Computed values

r²SCAN on HSE06 geometries gives Zn on In's site next to Zr on In's site in bixbyite In2O3 in Ia-3 (charge +1, spin 1/2, on the In site with 6 O at a mean 2.19 Å and the In site with 6 O at a mean 2.19 Å, about C1 symmetry, nucleus: In with 6 O at 2.12 to 2.26 Å, 2.26 Å from the atom with the most spin) an e²Qq/h of ¹¹⁵In of 153 MHz and a spin density integrated over the atom's Voronoi cell of -0.006 electrons.